Simulation summary

Q: What does hybrid DFT (HSE06) give for the (101) facet of Au₄Cu in No. 139 (thickness t = 5.7 Å)?
A: The average DOS within approximately ±0.2 eV of the Fermi level is 0.261 states/eV per atom.

Q: What does hybrid DFT (HSE06) give for the (110) facet of IrLa₃Pt in No. 12 (thickness t = 8.2 Å)?
A: The average DOS within approximately ±0.2 eV of the Fermi level is 0.686 states/eV per atom.

Q: What does DFT (r2SCAN) give for a (100) film of HfNbPd (about 8 Å thick (on the ordered crystal's own axes), with Pt for the outermost Pd)?
A: The average DOS within approximately ±0.2 eV of the Fermi level is 0.779 states/eV per atom.

Q: What does DFT-PBEsol give for the (10-10) facet of Al₃Ga₂IrSc₃ in No. 189 (thickness t = 5.7 Å)?
A: The average DOS within approximately ±0.2 eV of the Fermi level is 1.133 states/eV per atom.

Q: What does vdW-DF2 give for a thin film exposing the (100) face of AlZnZr₂ (~11 Å slab cut parallel to {110} of the tetragonal parent structure, with Ga occupying the outermost Al sites)?
A: The average DOS within approximately ±0.2 eV of the Fermi level is 0.991 states/eV per atom.

Task: estimate the DFT-PBEsol result for Ag₂Br₆Rh in No. 162.
Answer: average DOS within approximately ±0.2 eV of the Fermi level 0.922 states/eV per atom

Task: estimate the DFT (r2SCAN) result for a nanosheet of Mo₂NbS₁₀W₂ in No. 8 (2 monolayers).
Answer: average DOS within approximately ±0.2 eV of the Fermi level 0.238 states/eV per atom

Task: estimate the DFT-PBEsol result for CHfNbSn in No. 186.
Answer: average DOS within approximately ±0.2 eV of the Fermi level 0.518 states/eV per atom, VRH shear modulus G 78.28 GPa, modulus of elasticity (Hill average) 202.6 GPa, C11 240.4 GPa, C12 132.4 GPa and C13 111.3 GPa